First-principles data

We ran PET-MAD-S 1.6 (machine-learned potential) on the (110) surface of GaSnTe2 [P4/mmm] (9.1 Å film) and found that its surface energy is 0.26 J/m2. When the (11-20) facet of L11 CoPt [#166] (8.1 Å thick film) is calculated with MACE-MPA-0 (machine-learned potential), the surface energy is 2.07 J/m2. We ran revPBE on Li2InGa2As [P3m1] and found that its density of states within about 0.4 eV of the Fermi level is 0.255 states/eV per atom. When a neutral Al-on-As antisite (next to 1 Al and 3 In) in InAlAs2 [Ima2] (32-atom cell, from the pure elements) is calculated with DFT-PBE (remark: doubtful), the formation energy is 2.49 eV. When cuprous oxide (Cu2O) [#224] is calculated with DFT-PBEsol, the lattice constant a is 4.224 Å. In the lab, it shows a = 4.26 Å (cubic). We ran DFT-PBEsol on the (0 0 1) facet of magnesium tantalate (MgTa2O6) [#136] (18.4 Å thick film) and found that its electron affinity is 4.81 eV. We ran DFT-PBE on IrTiSi2 [#26] and found that its volume is 14.4 Å³/atom. We ran DFT (r2SCAN) on NbTiHfN3 [#44] and found that its density of states within about 0.4 eV of the Fermi level is 0.363 states/eV per atom. When the (1 0 0) facet of NiTiSi2 [#31] (7.6 Å thick film) is calculated with DFT (LDA), the work function is 4.53 eV. When L12 AuPd3 is calculated with DFT (r2SCAN), the shear modulus (Hill average) is 48.28 GPa, the Young's modulus (Hill average) is 132.8 GPa, the Poisson's ratio (Hill average) is 0.376, the longitudinal speed of sound in a polycrystal is 4.202 km/s, the transverse speed of sound in a polycrystal is 1.874 km/s and the elastic Debye temperature is 252.0 K. When Mo2Ta3 [#69] is calculated with BLYP (remark: doubtful: it includes the strain energy of another functional's geometry), the formation energy is -0.01 eV/atom. We ran DFT-PBEsol on Nb2TaHfN4 [#25] and found that its density of states within about 0.4 eV of the Fermi level is 0.299 states/eV per atom. We ran DFT-PBE on the (11-20) facet of zinc germanium nitride (ZnGeN2) [#160] (6.4 Å thick film) and found that its mean distance to the nearest neighbour is 1.856 Å, its distance between the film's outermost nuclei is 5.375 Å and its shortest distance between two atoms is 1.760 Å. When the (110) surface of RuCoPtNi [P4mm] (5.6 Å film) is calculated with DFT (r2SCAN) (remark: doubtful), the work function is 4.99 eV. When ordered Ba0.5Ca0.5PbTi2O6 [#38] is calculated with DFT-PBE, the transverse speed of sound in a polycrystal is 2.667 km/s and the elastic Debye temperature is 367.1 K. When the (1 0 0) facet of ordered Hf0.5Zr0.5O2 [#59] (7.1 Å thick film) is calculated with DFT-PBEsol, the electron affinity is 2.35 eV. We ran DFT (LDA) on WHfN2 [#174] and found that its density of states within about 0.4 eV of the Fermi level is 0.160 states/eV per atom. We ran DFT-PBEsol on the (10-10) facet of Sc2YN3 [#164] (11.3 Å thick film) and found that its mean distance to the nearest neighbour is 2.130 Å, its distance between the film's outermost nuclei is 9.763 Å and its shortest distance between two atoms is 1.983 Å. We ran DFT-PBEsol on cesium tin(IV) iodide double perovskite (remark: doubtful: it includes the strain energy of another functional's geometry) and found that its formation energy is -1.13 eV/atom. When germanium nitride (Ge3N4) [#220] is calculated with DFT (r2SCAN), the theoretical widest gap near the Fermi level is 2.354 eV and the theoretical gap between filled and empty levels is 2.354 eV. We ran DFT-PBEsol on a neutral Ge-on-Si antisite defect in MoGeSi [#107] (27-atom simulation cell) and found that its mean outward shift of the defect site's first shell of neighbours is 0.019 Å and its largest shift of a host atom is 0.025 Å. When the (1 0 0) facet of Ga2InN3 [#36] (9.9 Å thick film) is calculated with WC, the electron affinity is 4.72 eV. When a neutral Co-site vacancy in half-Heusler titanium cobalt antimonide (vs. pure elements, 24 atoms/cell) is calculated with DFT-PBE, the formation energy is 2.22 eV. When Zr3Si3N8 [#146] is calculated with r²SCAN0, the theoretical widest gap near the Fermi level is 4.662 eV and the theoretical gap between filled and empty levels is 4.662 eV.